crystal  space group  case  functional  result
CaPt2B2C  I4/mmm  C(B)× defect, 30 atoms per supercell  HSE12s  DOS near E_F (about ±0.4 eV) 0.142 states/eV per atom
Ag2Ga4As2Se3S  C2  -  HSE06 hybrid DFT  computed band gap E_g 0.9 eV
ZrTiB4  P6/mmm  (11-20) surface, 4.6 Å film  DFT (PBEsol)  surface formation energy 3.9 J m-2
PbSnTe2  R3m  (11-20)-oriented surface, d_slab = 4.4 Å  DFT (PBEsol)  surface formation energy 0.3 J m-2